Calculated properties

When the H<sub>2</sub>O* → OH* + H* step on a RhSi(011) surface (MnP type, b < a < c) terminated by Si and precovered with 12.6 Si atoms per nm² (1.58 nm² surface supercell) is calculated with RPBE//rev-vdW-DF2 (remark: not checked against measurements; the surface itself rearranges; the layer rearranges into a higher form than its reference, and a lower one may exist; the search may have missed a lower arrangement of the layer), the ΔE of reaction with adsorbates at infinite separation is -1.06 eV.
We ran rev-vdW-DF2 on gaseous Ir(C9H15O2)3 (C9H15O2 has SMILES CCCCC(C(C)=O)=C(C)[O-]) (from the crystal with space group P-1, 2 formula units per primitive cell, hypothetical packing copied from the Co analogue) and found that its molecular dipole moment is 0.07 D and its average length of the Ir–O bonds is 2.007 Å.
We ran r2SCAN+rVV10 on the reaction Ta-O + HBr → Ta-Br + H-O of one molecule with one Ta-O bond in amorphous Ta2O5 (at one 1.9 Å bond picked as typical, with the attacked Ta bonded to 6 O, and the leaving O to 3 Ta at angles of 125° and 140° to the bond, in the product) (remark: a learned potential made the glass; other bonds change too; the molecule splits at another bond first; the attacked bond doesn't fully break) and found that its net charge on the attacked Ta by Bader partitioning is 2.90 e, its Bader charge on the leaving O atom is -1.29 e, its atoms-in-molecules (AIM) net charge of the molecule's bromine is -0.49 e and its transferred-H Bader charge is 0.67 e.
We ran r2SCAN+rVV10 on a Ti atom (bonded to 4 N, and to F of the surface) of intact adsorbed Ti(NMe2)4 on fluorine-passivated Si(100)-2×1 surface with a single F on every dimer atom (adsorption density 0.85 nm⁻²) (remark: partly dissociated, with a bond stretched by over 18%; at best metastable, as a reacted form is lower) and found that its shortest Ti–N bond is 1.87 Å, its d<sub>max</sub>(Ti–N) is 2.29 Å, its length of the Ti-F bond to the substrate is 2.18 Å and its height along the surface normal, measured from the adsorbate-free slab's topmost heavy atom is 2.0 Å.
When Sn-doped GaAs (F-43m, 6.9×10²⁰ cm⁻³, 3.12% of As sites substituted) (periodic neutral impurities, r2SCAN lattice of the undoped host, spin-orbit coupling neglected) is calculated with HSE06 on r2SCAN geometries (remark: this method missed its lab check), the band-filling shift of the absorption edge for as many holes in the rigid bands of the dopant-free host is 0.437 eV, the optical hole mass with E<sub>F</sub> shifted rigidly in the undoped host bands to give the same hole count is 0.403 mₑ and the unscreened intraband plasma energy ħω_p of the dopant-free host with the Fermi level rigidly shifted to the same hole density is 1.53 eV.
We ran DFT-HSE06 on the Ga<sub>Sb</sub> defect in rhombohedral antimony telluride (space group R-3m) (chemical potentials referenced to the elemental phases) (remark: an unsure finite-size correction; not checked against measurements) and found that its defect formation energy with E<sub>F</sub> halfway between the VBM and CBM is -0.23 eV, its formation energy at the VBM for charge state -1 is 0.08 eV and its formation energy at the VBM for charge state -2 is 0.24 eV.
We ran DFT-r2SCAN on vanadium on the Y site in C-type yttrium oxide (Y site with O coordination number 6 and average bond distance 2.28 Å, supercell moment 1 μB for charge +1, 2 μB for charge 0) (remark: the host also self-traps holes; such values missed their lab check) and found that its emission FWHM at 0 K for hole capture in charge state 0 is 0.56 eV.
When Ca on Ga's site next to Mn on Ga's site in wurtzite GaN (space group P63mc) (charge 0, spin 3/2, about Cs symmetry, nucleus: Ga with 4 N at 1.94 to 2.03 Å, 3.15 Å from the atom with the most spin) is calculated with PBEsol on HSE06 geometries (remark: the isotropic part lacks core polarization), the Fermi contact term for ⁶⁹Ga is 17.6 MHz and the b(⁶⁹Ga) (axial hf term, A∥ = a + 2b) is 1.05 MHz.
When Si on As's site next to a vacancy of Ga in zinc-blende GaAs (space group F-43m) (in its lowest form at each charge) is calculated with DFT-HSE06 (remark: the pair may not be bound), the E(-2/-3) - E<sub>VBM</sub> is 1.15 eV, the linear pressure coefficient of ε(-2/-3) − E<sub>VBM</sub> is 4 meV/GPa and the ∂(E<sub>CBM</sub> − ε(-2/-3))/∂P is 113 meV/GPa.
We ran DFT-r2SCAN on an O atom (bonded to 1 In and 2 Ga; 3.94 Å from the defect) at interstitial H (charge -1; as H on metal; nearest metals Ga at 1.5 Å, In at 2.3 Å, Ga at 3.4 Å, Ga at 3.7 Å and Zn at 3.8 Å) in amorphous In-Ga-Zn oxide (In:Ga:Zn = 3:2:1) (remark: such values missed their lab check; a learned potential made the glass; usually not the lowest form at this charge; includes a lasting rearrangement of the glass) and found that its ¹⁷O quadrupolar coupling constant C_Q is 4.80 MHz and its asymmetry parameter of the nuclear quadrupole interaction is 0.48.
We ran DFT-r2SCAN on Be_B-doped cubic BN (F-43m) at 6.25% B-site occupancy (5.3×10^21 cm^-3) (periodic neutral impurities, r2SCAN lattice of the undoped host, spin-orbit coupling neglected) (remark: not checked against measurements) and found that its v<sub>doped</sub>/v<sub>undoped</sub> (band velocity at the Fermi surface, supercell folding corrected) is 0.93, its retained spectral weight (unfolded band, Fermi surface) is 84 %, its Be-derived fraction of the band at the Fermi level E<sub>F</sub> is 3.9 % and its band weight on replaced host atom (undoped, at FS) is 1.1 %.
When Ca on Al's site next to Zr on Al's site in alpha-Al2O3 (space group R-3c) (in its lowest form at each charge) is calculated with DFT-HSE06 (remark: not checked against measurements), the E(+1/0) - E<sub>VBM</sub> is 0.70 eV, the linear pressure coefficient of ε(+1/0) − E<sub>VBM</sub> is -4 meV/GPa and the ∂(E<sub>CBM</sub> − ε(+1/0))/∂P is 55 meV/GPa.
We ran PBEsol on r2SCAN+rVV10 geometries on a freestanding HfO<sub>2</sub> membrane with (001) faces and 6 cation layers, derived from the polar oIII polymorph (Pca2_1) (c as the polar axis, (1×2) cell, adsorbates: 2 OH⁻ (positive face) and 2 H⁺ (negative face), defects per 52 Å² cell: 1 Be_Hf and 1 V_O, dopant site: outermost cation layer at the negative polar face) (remark: the same calculation in r2SCAN+rVV10 missed its lab check; includes a lasting rearrangement of the host; includes a rearrangement of a face with the dopants in the middle) and found that its E<sub>seg</sub> of Be from mid-film, negative = favorable is -1.220 eV per Be.
We ran ωB97X-D3(BJ) on the protonolysis reaction Ga(CH<sub>3</sub>)<sub>3</sub>(g) + H<sub>2</sub>O<sub>2</sub>(g) → Ga(CH<sub>3</sub>)<sub>2</sub>(OOH)(g) + CH<sub>4</sub>(g) and found that its reaction entropy change ΔS at 298 K and a pressure of 1 bar is -15.6 J/(mol K).
When V_O+F near the SiO<sub>2</sub>-on-Si(001) interface (model 3) (0.3 angstroms inside the silicon from interface 1) is calculated with HISS (remark: one site in one model; not checked against measurements), the energy of the passivation reaction with respect to free F<sub>2</sub> molecules, for a Fermi level at the center of the Si bandgap (negative values exothermic) is -4.22 eV and the HF passivation energy E<sub>pass</sub> with 1/2 H<sub>2</sub> evolved (E<sub>F</sub> = E<sub>v</sub> + E<sub>g</sub>/2 of Si, exothermic if negative) is -1.18 eV.
When the nitrogen-vacancy–hydrogen complex near the interface of Al<sub>2</sub>SiO<sub>5</sub>-capped GaN(0001) (d = 0.8 Å into GaN, interface 2: N-polar GaN(000-1)/Al<sub>2</sub>SiO<sub>5</sub>) is calculated with HISS (remark: one site in one model; includes a wider rearrangement of the stack; its depth differs with its charge; not checked against measurements), the H binding energy at fixed charge state q = 0 (free-atom reference, positive = bound) is 3.04 eV and the binding energy relative to an isolated H atom with the Fermi level at the conduction band minimum of GaN (positive = bound) is 3.04 eV.
We ran r2SCAN on r2SCAN+rVV10 geometries on an O atom (in a molecule with no bond to the surface; bonded to H and O; donating an H bond to N; one of 2 alike) of intact adsorbed H2O2 on β-Si<sub>3</sub>N<sub>4</sub>(0001) surface with 6.0 NH<sub>2</sub> and 6.0 NH groups per nm² (adsorption density 0.67 nm⁻²) and found that its Bader effective charge of oxygen in the ground state is -0.69 e and its initial-state ΔBE(O 1s) range across like atoms (max − min) is 0.15 eV.
When the removal of one surface atom as WO2F2(g) on initially bare monoclinic WO3(001), after adsorbing 2.8 HF per nm² (1.08 nm² cell) is calculated with r2SCAN+rVV10 (remark: not checked against measurements; an upper bound), the lowest-energy removal cost among the sites examined, any ligands taken off the surface is 4.35 eV.
We ran DFT-HSE06 on the Sc<sub>Hf</sub>–V<sub>O</sub> complex in ordered Hf<sub>0.5</sub>Zr<sub>0.5</sub>O<sub>2</sub> (space group Pc) (polar orthorhombic phase, Hf and Zr in alternate (001) planes, charge 0, spin 1/2, on the O site with 2 Hf and 1 Zr at a mean 2.11 Å, about C1 symmetry, nucleus: Sc with 6 O at 2.11 to 2.29 Å, part of the defect, 3.91 Å from the atom with the most spin) (remark: transition-metal guests' couplings missed their lab check) and found that its ⁴⁵Sc isotropic hfc constant is 91.1 MHz and its ⁴⁵Sc dipolar hyperfine coupling constant T (A<sub>∥</sub> = a<sub>iso</sub> + 2T) is 12.4 MHz.
We ran DFT-PBEsol on ZrO<sub>2</sub>:Sc (Pca2₁, 12.5% cation-site substitution, 3.12% of O sites vacant for charge balance) ((111) thin film, in-plane biaxial strain 0%, one Zr<sub>28</sub>Sc<sub>4</sub>O<sub>62</sub> quasirandom supercell, homogeneous ferroelectric switching along the Pbcm path in which O²⁻ penetrates the cation planes) (remark: not checked against measurements; the polar phase is strongly distorted) and found that its polarization reversal barrier is 164.2 meV per formula unit, its relative energy of the reversed state (initial state = 0, dopants not redistributed) is 12.8 meV per formula unit and its c-axis spontaneous polarization, half the polarization change on switching is 74.3 μC/cm2.
We ran rev-vdW-DF2 on an ordered monolayer of the sulfonic acid C6H6O3S (R-SO3H → RSO3* + ½ H2, R = phenyl) on clean Ru(0001) single-crystal surface (molecules packed at 3.97 per nm², 2 to a cell) (remark: not checked against measurements) and found that its reaction energy per molecule relative to the uncoated surface and gas-phase molecules (negative = favorable) is -2.11 eV, its ΔE<sub>rxn</sub> per unit area (vs uncoated surface + gas, negative if exothermic) is -8.4 eV/nm² and its Φ<sub>bare</sub> is 5.34 eV.
When the nearest metal to an H on metal at an O vacancy holding two H (charge +2) in amorphous In2O3 is calculated with DFT-r2SCAN (remark: such values missed their lab check, which had only other elements; a learned potential made the glass), the site-averaged magnitude of C_Q for ¹¹⁵In (7 sites with In in that position) is 246 MHz, the ¹¹⁵In nuclear quadrupole coupling constant C_Q (absolute value, minimum over 7 indium sites) is 85 MHz, the largest absolute ¹¹⁵In quadrupole coupling constant C_Q among 7 sites where the atom is In is 363 MHz and the 1σ scatter of absolute ¹¹⁵In C_Q values over 7 sites occupied by In is 102 MHz.
When the Ga<sub>P</sub> defect in gallium phosphide (GaP) (charge -1, spin 1/2, about Cs symmetry, nucleus: Ga with 1 Ga at 2.35 Å and 3 P at 2.37 to 2.38 Å, 2.35 Å from the atom with the most spin) is calculated with r2SCAN on HSE06 geometries, the net spin within the atom's Voronoi cell is 0.004 electrons.
When Zn2SnO4 (P4122) with Sb on 12.5% of the Zn sites (3.1×10²¹ cm⁻³) (periodic array of neutral dopants, site beside 4 O, at the undoped r2SCAN lattice, site symmetry 2, no spin-orbit coupling) is calculated with TASK on r2SCAN geometries (remark: not checked against measurements), the mean energy of the Sb p level in the conduction band relative to the VBM is 5.76 eV, the bottom of the Sb p level in the conduction band (above the valence band edge) is 4.79 eV, the top of the Sb p level in the conduction band above the valence band edge is 6.74 eV, the filling of the Sb p level in the conduction band is 0.0 % and the share on Sb of the Sb p level in the conduction band is 38 %.